{"formula": "RbInH4", "sg": "I4_1/a, tetragonal", "xc": "DFT (r2SCAN)", "Bader volume averaged over Rb sites [Å3]": 29.7, "Bader volume averaged over In sites [Å3]": 25.4, "Bader volume averaged over H sites [Å3]": 14.1}
{"formula": "Li3Ca2USe6", "sg": "C2/m, monoclinic", "xc": "DFT (r2SCAN)", "Bader volume averaged over Li sites [Å3]": 4.2, "Bader volume averaged over Ca sites [Å3]": 13.6, "Bader volume averaged over U sites [Å3]": 19.4, "Bader volume averaged over Se sites [Å3]": 37.4}
{"formula": "LiCdIn2Br5", "sg": "Cmc2_1, orthorhombic", "xc": "r²SCAN+rVV10", "Bader volume averaged over Li sites [Å3]": 3.8, "Bader volume averaged over Cd sites [Å3]": 17.3, "Bader volume averaged over In sites [Å3]": 29.5, "Bader volume averaged over Br sites [Å3]": 36.5}
{"formula": "NbPd14In", "sg": "P4/mmm", "xc": "DFT (r2SCAN)", "Bader volume averaged over Nb sites [Å3]": 12.5, "Bader volume averaged over Pd sites [Å3]": 15.6, "Bader volume averaged over In sites [Å3]": 13.9}
{"formula": "Ta6Nb5Al", "sg": "Immm, orthorhombic", "xc": "DFT (r2SCAN)", "Bader volume averaged over Ta sites [Å3]": 18.7, "Bader volume averaged over Nb sites [Å3]": 17.3, "Bader volume averaged over Al sites [Å3]": 15.0}
{"formula": "TiTe5", "sg": "Cm, monoclinic", "xc": "r²SCAN+rVV10", "Bader volume averaged over Ti sites [Å3]": 11.0, "Bader volume averaged over Te sites [Å3]": 34.8}
{"formula": "YCrF5", "sg": "P2_1/c, monoclinic", "xc": "r²SCAN+U", "Bader volume averaged over Y sites [Å3]": 12.6, "Bader volume averaged over Cr sites [Å3]": 13.1, "Bader volume averaged over F sites [Å3]": 17.5}
{"formula": "Li3Mn2TiSe6", "sg": "C2/m, monoclinic", "xc": "DFT (r2SCAN)", "Bader volume averaged over Li sites [Å3]": 3.8, "Bader volume averaged over Mn sites [Å3]": 11.6, "Bader volume averaged over Ti sites [Å3]": 9.8, "Bader volume averaged over Se sites [Å3]": 31.1}
{"formula": "Pr2AlGe6", "sg": "C2/m, monoclinic", "xc": "DFT (r2SCAN)", "Bader volume averaged over Pr sites [Å3]": 21.3, "Bader volume averaged over Al sites [Å3]": 9.1, "Bader volume averaged over Ge sites [Å3]": 23.7}
{"formula": "SrMg4ZnIn2", "sg": "R-3m, rhombohedral", "xc": "DFT (r2SCAN)", "Bader volume averaged over Sr sites [Å3]": 22.1, "Bader volume averaged over Mg sites [Å3]": 10.3, "Bader volume averaged over Zn sites [Å3]": 33.2, "Bader volume averaged over In sites [Å3]": 49.8}
{"formula": "Y2Ir2O7", "sg": "Fd-3m, cubic", "xc": "DFT (r2SCAN)", "Bader volume averaged over Y sites [Å3]": 12.1, "Bader volume averaged over Ir sites [Å3]": 12.6, "Bader volume averaged over O sites [Å3]": 11.7}
{"formula": "Sr2ZnGa3Ge4", "sg": "P-4m2, tetragonal", "xc": "DFT (r2SCAN)", "Bader volume averaged over Sr sites [Å3]": 19.5, "Bader volume averaged over Zn sites [Å3]": 18.0, "Bader volume averaged over Ga sites [Å3]": 19.2, "Bader volume averaged over Ge sites [Å3]": 25.0}
{"formula": "Ba2Nb6O15(TeO3)2", "sg": "C2/m, monoclinic", "xc": "DFT (r2SCAN)", "Bader volume averaged over Ba sites [Å3]": 24.4, "Bader volume averaged over Nb sites [Å3]": 9.2, "Bader volume averaged over Te sites [Å3]": 17.3, "Bader volume averaged over O sites [Å3]": 14.9}
{"formula": "Rb3Pr2HoTe6", "sg": "C2/m", "xc": "r²SCAN+rVV10", "Bader volume averaged over Rb sites [Å3]": 29.8, "Bader volume averaged over Pr sites [Å3]": 22.4, "Bader volume averaged over Ho sites [Å3]": 17.8, "Bader volume averaged over Te sites [Å3]": 51.4}
{"formula": "KMoO(PO4)Cl", "sg": "P4/nmm", "xc": "r²SCAN+U", "Bader volume averaged over K sites [Å3]": 22.4, "Bader volume averaged over Mo sites [Å3]": 10.0, "Bader volume averaged over P sites [Å3]": 2.7, "Bader volume averaged over O sites [Å3]": 16.3, "Bader volume averaged over Cl sites [Å3]": 34.6}
{"formula": "Sc3Rh5Pd2P2", "sg": "I4/mmm, tetragonal", "xc": "DFT (r2SCAN)", "Bader volume averaged over Sc sites [Å3]": 10.3, "Bader volume averaged over Rh sites [Å3]": 16.4, "Bader volume averaged over Pd sites [Å3]": 22.8, "Bader volume averaged over P sites [Å3]": 14.4}
{"formula": "MAX-phase Zr2InN", "xc": "DFT (r2SCAN)", "Bader volume averaged over Zr sites [Å3]": 14.9, "Bader volume averaged over In sites [Å3]": 27.4, "Bader volume averaged over N sites [Å3]": 12.7}
{"formula": "Sc6Ag5Zn", "sg": "Immm, orthorhombic", "xc": "DFT (r2SCAN)", "Bader volume averaged over Sc sites [Å3]": 12.2, "Bader volume averaged over Ag sites [Å3]": 27.7, "Bader volume averaged over Zn sites [Å3]": 24.8}
{"formula": "Ti2Pd4Pt", "sg": "C2/m", "xc": "DFT (r2SCAN)", "Bader volume averaged over Ti sites [Å3]": 9.6, "Bader volume averaged over Pd sites [Å3]": 16.8, "Bader volume averaged over Pt sites [Å3]": 18.5}
{"formula": "La2MgZn4Al3", "sg": "P-4m2, tetragonal", "xc": "DFT (r2SCAN)", "Bader volume averaged over La sites [Å3]": 23.9, "Bader volume averaged over Mg sites [Å3]": 7.3, "Bader volume averaged over Zn sites [Å3]": 25.1, "Bader volume averaged over Al sites [Å3]": 17.0}
{"formula": "Yb(NO3)3", "sg": "P21/c", "xc": "r²SCAN+rVV10", "Bader volume averaged over Yb sites [Å3]": 11.8, "Bader volume averaged over N sites [Å3]": 5.7, "Bader volume averaged over O sites [Å3]": 14.0}
{"formula": "KAg(SO4)2", "sg": "P-1, triclinic", "xc": "DFT (r2SCAN)", "Bader volume averaged over K sites [Å3]": 20.3, "Bader volume averaged over Ag sites [Å3]": 15.6, "Bader volume averaged over S sites [Å3]": 3.7, "Bader volume averaged over O sites [Å3]": 15.9}
{"formula": "CrPt8", "sg": "I4/mmm, tetragonal", "xc": "DFT (r2SCAN)", "Bader volume averaged over Cr sites [Å3]": 9.2, "Bader volume averaged over Pt sites [Å3]": 15.8}
{"formula": "Nb3Mn7FeIn", "sg": "P3m1, trigonal", "xc": "DFT (r2SCAN)", "Bader volume averaged over Nb sites [Å3]": 15.8, "Bader volume averaged over Mn sites [Å3]": 13.4, "Bader volume averaged over Fe sites [Å3]": 13.6, "Bader volume averaged over In sites [Å3]": 18.7}